Calculated properties

Compound	Theory	Result
MoS2 on SnS2	HSE06 with r2SCAN's spin-orbit shift	computed Eg(bottom layer) 2.457 eV; computed Eg(top layer) 2.074 eV
P4132 Ta3Al2C(100) on Pbca HfO2(010)	r2SCAN+rVV10	minimum distance across the interface d_min 1.84 Å; potential step due to the interface dipole 0.12 eV
Ta (110) on a BaO (110) substrate	r2SCAN+rVV10 with HSE06 band edges	n-type barrier height -0.06 eV
Pmn21 WTe2(001) on I-42d CuGaS2(101)	r2SCAN+rVV10	minimum distance across the interface d_min 2.59 Å; potential step due to the interface dipole -0.51 eV